Simulation summary

* 4H-silicon carbide in P6_3mc, Ta_Si, site 2a, first coordination shell 4 × C, average site–C distance 1.88 Å: HSE06 (remark: a lower state may be missing; a charge may not be stable; a further charge may be stable) lowest stable charge state q -1 e
* an O vacancy in a stack of monoclinic HfO2(010) between Pt(111) electrodes, 6.3 Å from the electrode's outer plane at interface 2, in the monoclinic HfO2, at a site bonded to 3 Hf, 9.4×10¹³ per cm²: HSE06 (remark: one site in one model; includes a wider rearrangement of the stack; a lone defect's would differ; includes a false magnetism of the electrode; far spins add noise; not checked against measurements) E^f at E_F of the metal electrode, vs. O2 molecules 4.80 eV, energy to transfer this site's O into an inner interstitial site of the electrode (negative if energetically favourable) 5.96 eV, energy change on moving this site's O atom to the closer interface (negative if energetically favorable) 2.40 eV
* Σ5 (430)/(100)[001] asymmetric tilt grain boundary in fcc Rh: r2SCAN (remark: this method missed its lab check) interfacial energy of the grain boundary 1.601 J m-2, areal excess volume 0.37 angstrom
* amorphous In-Ga-Zn oxide (In:Ga:Zn = 2:1:2), O atom (neighbours In at 2.06 Å (which has 4 O), In at 2.09 Å (5 O), In at 2.25 Å (6 O), In at 2.54 Å (7 O); 2.5 Å from the defect) at an O vacancy holding one H (charge +1; as H on metal; the missing O was bonded to 3 In; nearest metals In at 2.1 Å, In at 2.1 Å, In at 2.6 Å, In at 3.3 Å and Zn at 3.5 Å): HSE06 ΔSCF on r2SCAN geometries (remark: not checked against measurements; a learned potential made the glass; without the cell's charged background, about 0.2 eV higher per unit of positive charge) ΔBE(O 1s) relative to the O mean in the defect-free film 0.44 eV
* amorphous InGaZnO4 of low density (5.53 g/cm³), In atom (bonded to 6 O; 3.11 Å from the defect) at interstitial H (charge -1; as H on metal; nearest metals Zn at 1.8 Å, In at 1.9 Å, Zn at 2.5 Å, Ga at 2.8 Å and In at 3.1 Å): HSE06 on r2SCAN geometries (remark: such values missed their lab check, which had only other elements; a learned potential made the glass; usually not the lowest form at this charge) ¹¹⁵In quadrupolar coupling constant C_Q 249 MHz
* Si on Ta's site in amorphous Ta50N32O18, mean over sites: RPBE on r2SCAN geometries (remark: not checked against measurements; a learned potential made the glass; some hops don't start from their lowest state; some hops differ from the host atom's; sites were chosen for an easy hop of the host's atom) vacancy binding energy, E_b, with a neighbouring Ta vacancy (positive if attractive) 0.53 eV, excess activation energy of vacancy-mediated hopping over Ta's own (hop barrier difference less vacancy binding) -0.71 eV
* Ge (Fd-3m) with As on 1.85% of the Ge sites (8.1×10²⁰ cm⁻³), periodic array of neutral dopants, at the undoped r2SCAN lattice, no spin-orbit coupling, conduction band edge taken at L: TASK on r2SCAN geometries (remark: the same calculation in HSE06 missed its lab check; the Fermi level is uncertain; the sampled k-points may miss some valleys) Fermi level relative to the valence band maximum 1.197 eV, shift of the absorption edge to higher energy 0.538 eV
* Ni4N in Pm-3m: rev-vdW-DF2 shortest Ni-Ni interatomic distance 2.623 angstrom, closest N-Ni contact 1.855 angstrom